Calculated properties

compound & symmetry & case & functional & remark & result \\
\hline
tetragonal ZrFePdSi2 & I-4m2 & (100) surface plane, 7.7 Å film & PET-OMat-S (machine-learned potential) & - & γ_surf 1.91 J/m2 \\
tetragonal K4Ta2Sb2O11N & P4mm & middle pair & B3LYP & doubtful & calculated largest gap near EF 1.948 eV \\